First-principles data

Li4NCl (R-3m, rhombohedral)
functional: r²SCAN
bandgap pressure coefficient αP: -29.3 meV/GPa
calculated derivative of the band gap with respect to ln V: 1.23 eV
calculated V(∂Eg^dir/∂V): -3.62 eV
bulk modulus of elasticity: 42.1 GPa

Ba2Zr3S8 (C2/m, monoclinic)
functional: r²SCAN+rVV10
K0: 53 GPa

CeAcN2I (P21/m, monoclinic)
functional: r²SCAN+rVV10
5d-projected electron count per Ce site in the occupied bands: 1.9
centre of gravity of the occupied Ce 5d states with respect to the top of the valence band: -2.28 eV
4f-projected electron count per Ce site in the occupied bands: 1.0
centre of gravity of the occupied Ce 4f states with respect to the top of the valence band: -0.86 eV
6d-projected electron count per Ac site in the occupied bands: 1.5
centre of gravity of the occupied Ac 6d states with respect to the top of the valence band: -2.22 eV

V4Ru4Rh5 (I4/m, tetragonal)
functional: r²SCAN
ε2^inter(0.5 eV): 153
ε2^inter(0.75 eV): 94
ε2^inter(1 eV): 73
ε2^inter(1.25 eV): 64
ε2^inter(1.5 eV): 63
ε2^inter(2 eV): 50

Sr5CaTe6 (C2/m, monoclinic)
functional: r²SCAN+rVV10
stiffness matrix element C46: 10.6 GPa

Dy4Rh7Ge6 (Im-3m, cubic)
functional: r²SCAN
density of states at the Fermi level: 0.52 per eV per atom

Ni4ZnIn (C2/m, monoclinic)
functional: r²SCAN
K0: 169 GPa

CsRaTaS4 (P21/m, monoclinic)
functional: r²SCAN+rVV10
EFG tensor eigenvalue Vzz for Cs: 2.68 ×10²¹ V/m²
EFG asymmetry (Cs): 0.80
magnitude of the Cs quadrupole coupling constant: 0.222 MHz
position of the highest-frequency peak in the cesium NQR spectrum: 0.044 MHz
EFG tensor eigenvalue Vzz for Ra: -17.7 ×10²¹ V/m²
EFG asymmetry (Ra): 0.54

BaNbO(IO3)5 (Cc, monoclinic)
functional: r²SCAN
formation energy: -1.0 eV per atom

Na2NpVO6 (C2/m, monoclinic)
functional: r²SCAN+U
cell volume per atom: 12 Å³ per atom

ordered ZnI1.5Br0.5 (Pmm2, orthorhombic)
functional: r²SCAN+rVV10
3d-projected electron count per Zn site in the occupied bands: 10
centre of gravity of the occupied Zn 3d states with respect to the top of the valence band: -6.47 eV
5p-projected electron count per I site in the occupied bands: 5.5
centre of gravity of the occupied I 5p states with respect to the top of the valence band: -1.86 eV
4p-projected electron count per Br site in the occupied bands: 5.6
centre of gravity of the occupied Br 4p states with respect to the top of the valence band: -2.56 eV

TiC2N6H12F6 (C2/m, monoclinic)
functional: r²SCAN+rVV10
3d-projected electron count per Ti site in the occupied bands: 1.7
centre of gravity of the occupied Ti 3d states with respect to the top of the valence band: -4.69 eV
2p-projected electron count per C site in the occupied bands: 1.8
centre of gravity of the occupied C 2p states with respect to the top of the valence band: -6.14 eV
2p-projected electron count per N site in the occupied bands: 4.2
centre of gravity of the occupied N 2p states with respect to the top of the valence band: -4.89 eV

Pd6Ag2P (Fm-3m)
functional: r²SCAN
EFG tensor eigenvalue Vzz for Ag: 0.00 ×10²¹ V/m²
EFG tensor eigenvalue Vzz for P: 0.00 ×10²¹ V/m²

La8PdIn2 (Immm, orthorhombic)
functional: r²SCAN
La 5d partial density of states at the Fermi level per eV per La atom: 1.17
La 4f partial density of states at the Fermi level per eV per La atom: 0.12
Pd 4d partial density of states at the Fermi level per eV per Pd atom: 0.20
In 5s partial density of states at the Fermi level per eV per In atom: 0.026
In 5p partial density of states at the Fermi level per eV per In atom: 0.19

DyMgIn (P-62m, hexagonal)
functional: r²SCAN
color coordinate L*: 82
a* coordinate in CIELAB color space: -3
CIELAB yellow-blue coordinate b*: 3
C*ab: 4

Sr11Ca3 (Immm, orthorhombic)
functional: r²SCAN
cell volume per atom: 55 Å³ per atom